We ran transition-state theory on ωB97M-V//r2SCAN+rVV10 on the reaction O-[C8H11O2Si]* + HfCl4 → O-HfCl3* + [C8H11O2Si]Cl at a full inhibitor layer of trimethoxy(phenyl)silane (bound by SiPh(OMe)3 + H* → SiC8H11O2* + CH4O; 2.1 per nm²) on OH-terminated amorphous SiO2 (4.1 OH nm⁻²) (surface cell area 1.45 nm², p = 10 Pa) (remark: not checked against measurements; one patch of a glass that a learned potential made; the slab has a lower form; with estimated vibrations) and found that its log k (base 10, k in s⁻¹) for the surface reaction from the adsorbed state at 250 °C is -11.8.